| formula | space group | system | theory | remark | result |
|---|---|---|---|---|---|
| CaLiBi | P4/nmm, no. 129 | - | r2SCAN | - | calculated density 5.346 g/cc; mean nearest-neighbor separation 3.023 Å; cell parameter a 4.607 Å; cell length c 7.494 Å; average Li-site bond length (12 nearest neighbors) 3.181 Å |
| C20H16Br2 | P-1 | +0.8% biaxial strain in the (001) plane | DSH | - | computed band-gap energy 5.64 eV |
| Ti4C3Pb | R-3m | - | AM05 | - | N(E) within ~0.2 eV of E_F 0.473 states/eV per atom |
| Cu3IrCd8 | Pm-3m, no. 221 | on the lattice of Cu3IrIn8 | PBEsol | - | N(E) within ~0.4 eV of E_F 0.406 states/eV per atom |
| B4SbAs3 | P-43m, no. 215 | - | GFN1-xTB (tight binding) | - | ν_H 0.192; Vickers hardness (empirical model) 17.12 GPa; longitudinal sound velocity v_l (polycrystalline) 7.135 km s⁻¹; polycrystalline shear wave velocity 4.403 km s⁻¹; Debye temperature derived from elastic moduli 602.4 K |
| CrFeIr2 | Pmmm, no. 47 | +1% biaxial strain in the (001) plane | HSE06 | doubtful: the run may have ended in a false, metastable or unconverged electronic or spin state | net magnetization 0.97 μ_B/atom |
| In2Al2BP5 | Cm, no. 8 | +1.2% biaxial strain in the (010) plane | HSE06 | - | cell parameter a 12.78 Å; lattice parameter b 3.786 Å; cell length c 9.621 Å; calculated density 3.633 g/cc; mean nearest-neighbor separation 2.264 Å; distance from boron to the closest atom in its first coordination shell 1.999 Å |
| Nb2Re2S7Te | Pm | - | HSE06+D3(BJ) | - | average volume per atom 17.8 Å³/atom |
| Ti2NiCd5 | I4/mmm, no. 139 | - | HISS | - | average volume per atom 18.1 Å³/atom |
| NbVO5 | P4/nmm | - | PBEsol | - | elastic stiffness c33 114.3 GPa; elastic stiffness c44 36.34 GPa; ν_H 0.289; longitudinal sound velocity v_l (polycrystalline) 6.316 km s⁻¹; polycrystalline shear wave velocity 3.441 km s⁻¹; Debye temperature derived from elastic moduli 482.7 K |
| Y2CuZn4Ga3 | P-4m2 | -1% biaxial strain in the (100) plane | r²SCAN+SOC | - | energy difference ΔE with respect to the unstrained lattice 2.176 meV per atom; average in-plane stress (tensile positive) -1.973 GPa |
| LiVIrAl | F-43m | - | PBEsol | - | lowest q = 0 optical phonon frequency ν_opt (minus sign if imaginary) 213.9 cm^-1 |
| NiFe2TiO6 | R3, no. 146 | - | PBEsol | without LO-TO splitting | top zone-centre optical mode 604 cm^-1 |
| Zn2Sn2SiO8 | C2/m, no. 12 | - | r2SCAN | - | calculated density 5.528 g/cc; mean nearest-neighbor separation 1.901 Å; cell parameter a 11.10 Å; lattice parameter b 3.073 Å; cell length c 10.21 Å; angle between the a and c axes of the conventional cell 115.4 deg |
| Sc2AuS | Cmcm | - | PET-OMat-S (machine-learned potential) | - | lowest q = 0 optical phonon frequency ν_opt (minus sign if imaginary) 43.29 cm^-1 |
| Ta2Ni2AlIn | P-4m2 | on the lattice of Ta2Pt2AlIn | r2SCAN | - | elastic stiffness c33 169.9 GPa; elastic stiffness c44 60.74 GPa; ν_H 0.194; longitudinal sound velocity v_l (polycrystalline) 4.325 km s⁻¹; polycrystalline shear wave velocity 2.664 km s⁻¹; Debye temperature derived from elastic moduli 326.9 K |
| YTiCu6 | Pmm2, no. 25 | - | r2SCAN | - | E_form -0.11 eV/atom |
| Pb5S2Se2Te | C2/m, no. 12 | -2.25% uniaxial strain along [010] | HSE06 | - | computed direct band gap 0.736 eV; energy difference ΔE with respect to the unstrained lattice 6.364 meV per atom; uniaxial stress σ (positive in tension) -3.179 GPa |
| Pb5CdSe3Te3 | P3m1, no. 156 | -1.5% biaxial strain in the (11-20) plane | HSE06 | - | cell parameter a 4.402 Å; cell length c 21.34 Å; calculated density 8.067 g/cc; mean nearest-neighbor separation 3.016 Å; distance from lead to the closest atom in its first coordination shell 2.985 Å; distance from lead to the furthest atom in its first coordination sphere 3.283 Å |
| Tl2ZnF4 | I4/mmm, no. 139 | -1% biaxial strain in the (001) plane | PBEsol | - | computed direct band gap 3.432 eV |
| CrPd12Sn3 | P4/mmm, no. 123 | - | SevenNet-l3i5 (machine-learned potential) | - | lowest q = 0 optical phonon frequency ν_opt (minus sign if imaginary) 46.73 cm^-1 |
| CuTi2Sb3 | P-4m2, no. 115 | +1.8% shear strain between [100] and [001] | PBEsol | - | N(E) within ~0.2 eV of E_F 0.771 states/eV per atom; energy difference ΔE with respect to the unstrained lattice 0.990 meV per atom; shear stress τ 0.927 GPa |
| Ta2NbN3 | P-6, no. 174 | +1.5% biaxial strain in the (0001) plane | r2SCAN | - | cell parameter a 5.293 Å; cell length c 2.894 Å; calculated density 11.75 g/cc; mean nearest-neighbor separation 2.099 Å; distance from nitrogen to the closest atom in its first coordination shell 2.055 Å; distance from nitrogen to the furthest atom in its first coordination sphere 2.199 Å |
| Cd2Hg3Te5 | I-4m2 | - | PET-OMat-S+D3(BJ) (machine-learned potential) | without LO-TO splitting | top zone-centre optical mode 151 cm^-1 |